Computed values

Tl2BaSe4 (Cccm) by rev-vdW-DF2 (remark: without LO-TO splitting) => highest zone-center phonon 194 cm-1
NiAu4Cu2 (I4/mmm) by DFT (r2SCAN) => lattice constant a 5.615 Å, lattice constant c 7.005 Å, density 14.64 g/cm³, mean distance to the nearest neighbour 2.647 Å
RuSrBa2O6 (I4/m), under biaxial strain of -1.5% in the (001) plane by PET-OMat-S (machine-learned potential) (remark: not the ground state; without LO-TO splitting) => highest zone-center phonon 704 cm-1
ZnHfN2 (P3m1), +3% uniaxial strain along [0001] by PET-MAD-S 1.6 (machine-learned potential) => energy relative to the unstrained cell 11.52 meV/atom, uniaxial stress, positive in tension 10.36 GPa
PtCs2S2 (Immm) by PET-OMAD-S (machine-learned potential) => formation energy -0.98 eV/atom
Al3NbTi2 (Cmmm) by DFT (r2SCAN) => lowest optical phonon at the zone centre (negative if imaginary) 218.7 cm⁻¹
NbTiLa2Ge2 (P-4m2) by DFT (r2SCAN) => formation energy -0.66 eV/atom
AgLi3Sr3BaAs4 (Cm) by PET-MAD-S 1.6 (machine-learned potential) => bulk modulus 44 GPa